Simulation summary

With r2SCAN meta-GGA, we obtain for TbNiGa$_2$ [Cmcm, #63] an average phonon frequency of the Tb atoms of 105 cm⁻¹, an average phonon frequency of the Ni atoms of 178 cm⁻¹ and an average phonon frequency of the Ga atoms of 155 cm⁻¹.

With r2SCAN meta-GGA, we obtain for MgUB$_2$O$_7$ [Pbcm, #57] an average phonon frequency of the Mg atoms of 320 cm⁻¹, an average phonon frequency of the U atoms of 152 cm⁻¹, an average phonon frequency of the B atoms of 903 cm⁻¹ and an average phonon frequency of the O atoms of 482 cm⁻¹.

With r2SCAN meta-GGA, we obtain for Lu$_3$CuO$_6$ [P$\bar{1}$, #2] an average phonon frequency of the Lu atoms of 135 cm⁻¹, an average phonon frequency of the Cu atoms of 278 cm⁻¹ and an average phonon frequency of the O atoms of 436 cm⁻¹.

With r2SCAN meta-GGA, we obtain for NaCl-type indium monoarsenide an average phonon frequency of the In atoms of 91 cm⁻¹ and an average phonon frequency of the As atoms of 109 cm⁻¹.

Calculations on ReO3F [P2/c] with r2SCAN+rVV10 yield an average phonon frequency of the Re atoms of 198 cm⁻¹, an average phonon frequency of the O atoms of 504 cm⁻¹ and an average phonon frequency of the F atoms of 331 cm⁻¹.

Calculations on AgCrTe$_2$ [R3m, #160] with r2SCAN+rVV10 yield an average phonon frequency of the Ag atoms of 73 cm⁻¹, an average phonon frequency of the Cr atoms of 198 cm⁻¹ and an average phonon frequency of the Te atoms of 113 cm⁻¹.

With r2SCAN meta-GGA, we obtain for Sr2CuRhO6 [I4/m] an average phonon frequency of the Sr atoms of 129 cm⁻¹, an average phonon frequency of the Cu atoms of 199 cm⁻¹, an average phonon frequency of the Rh atoms of 251 cm⁻¹ and an average phonon frequency of the O atoms of 360 cm⁻¹.

Calculations on YCuOSe [P4/nmm, #129] with r2SCAN meta-GGA yield an average phonon frequency of the Y atoms of 175 cm⁻¹, an average phonon frequency of the Cu atoms of 91 cm⁻¹, an average phonon frequency of the O atoms of 434 cm⁻¹ and an average phonon frequency of the Se atoms of 140 cm⁻¹.

Calculations on dicalcium germanate [Fddd, #70] with r2SCAN meta-GGA yield an average phonon frequency of the Ca atoms of 224 cm⁻¹, an average phonon frequency of the Ge atoms of 297 cm⁻¹ and an average phonon frequency of the O atoms of 430 cm⁻¹.

Calculations on pyrochlore manganese pyroantimonate with r2SCAN+U yield an average phonon frequency of the Mn atoms of 133 cm⁻¹, an average phonon frequency of the Sb atoms of 255 cm⁻¹ and an average phonon frequency of the O atoms of 445 cm⁻¹.

With r2SCAN meta-GGA, we obtain for Pd$_2$In [Pnma, #62] an average phonon frequency of the Pd atoms of 121 cm⁻¹ and an average phonon frequency of the In atoms of 130 cm⁻¹.

Calculations on MoNiP$_8$ [P$\bar{3}$1c, #163] with r2SCAN meta-GGA yield a mean phonon frequency of 294 cm⁻¹, a Debye temperature from the first moment of the phonon density of states of 565 K, a maximum phonon gap width Δω$_{max}$ of 16 cm⁻¹, a vibrational energy at 0 K of 54.7 meV atom⁻¹ and a specific heat at constant volume at 298 K of 0.519 kJ/(kg K).

With r2SCAN meta-GGA, we obtain for Ti2Pt2AlSb [I-42d] an average phonon frequency of the Ti atoms of 243 cm⁻¹, an average phonon frequency of the Pt atoms of 122 cm⁻¹, an average phonon frequency of the Al atoms of 288 cm⁻¹ and an average phonon frequency of the Sb atoms of 154 cm⁻¹.

With r2SCAN+rVV10, we obtain for scandium thiophosphate [P$\bar{1}$, #2] an average phonon frequency of the Sc atoms of 204 cm⁻¹, an average phonon frequency of the P atoms of 408 cm⁻¹ and an average phonon frequency of the S atoms of 254 cm⁻¹.

With r2SCAN meta-GGA, we obtain for BaRu6O12 [P4/n] an average phonon frequency of the Ba atoms of 77 cm⁻¹, an average phonon frequency of the Ru atoms of 240 cm⁻¹ and an average phonon frequency of the O atoms of 469 cm⁻¹.

With r2SCAN+rVV10, we obtain for LaAuTe$_2$ [Pbcm, #57] an average phonon frequency of the La atoms of 95 cm⁻¹, an average phonon frequency of the Au atoms of 64 cm⁻¹ and an average phonon frequency of the Te atoms of 108 cm⁻¹.

With r2SCAN meta-GGA, we obtain for RbNa2BO3 [Pmmn] an average phonon frequency of the Rb atoms of 87 cm⁻¹, an average phonon frequency of the Na atoms of 216 cm⁻¹, an average phonon frequency of the B atoms of 885 cm⁻¹ and an average phonon frequency of the O atoms of 429 cm⁻¹.

With r2SCAN+rVV10, we obtain for ZnPt$_3$O$_8$ [R$\bar{3}$m, #166] a mean phonon frequency of 386 cm⁻¹, a Debye temperature from the first moment of the phonon density of states of 740 K, a maximum phonon gap width Δω$_{max}$ of 0 cm⁻¹, a vibrational energy at 0 K of 71.8 meV atom⁻¹ and a specific heat at constant volume at 298 K of 0.281 kJ/(kg K).

Calculations on PtCu$_3$ [Pm$\bar{3}$m, #221] with r2SCAN meta-GGA yield an average phonon frequency of the Pt atoms of 116 cm⁻¹ and an average phonon frequency of the Cu atoms of 170 cm⁻¹.

Calculations on Mg$_3$Hf$_2$ZrN$_6$ [C2/m, #12] with r2SCAN meta-GGA yield an average phonon frequency of the Mg atoms of 286 cm⁻¹, an average phonon frequency of the Hf atoms of 154 cm⁻¹, an average phonon frequency of the Zr atoms of 221 cm⁻¹ and an average phonon frequency of the N atoms of 500 cm⁻¹.

Calculations on Tb$_7$MnBr$_{12}$ [R$\bar{3}$, #148] with r2SCAN+rVV10 yield an average phonon frequency of the Tb atoms of 105 cm⁻¹, an average phonon frequency of the Mn atoms of 201 cm⁻¹ and an average phonon frequency of the Br atoms of 102 cm⁻¹.

Calculations on 6H-perovskite Ba$_3$YRu$_2$O$_9$ with r2SCAN meta-GGA yield an average phonon frequency of the Ba atoms of 90 cm⁻¹, an average phonon frequency of the Y atoms of 209 cm⁻¹, an average phonon frequency of the Ru atoms of 267 cm⁻¹ and an average phonon frequency of the O atoms of 380 cm⁻¹.

With r2SCAN meta-GGA, we obtain for Ca$_5$Ga$_2$N$_4$ [Cmce, #64] an average phonon frequency of the Ca atoms of 205 cm⁻¹, an average phonon frequency of the Ga atoms of 168 cm⁻¹ and an average phonon frequency of the N atoms of 404 cm⁻¹.

With r2SCAN+U, we obtain for brownmillerite C4AF an average phonon frequency of the Ca atoms of 211 cm⁻¹, an average phonon frequency of the Fe atoms of 259 cm⁻¹, an average phonon frequency of the Al atoms of 477 cm⁻¹ and an average phonon frequency of the O atoms of 419 cm⁻¹.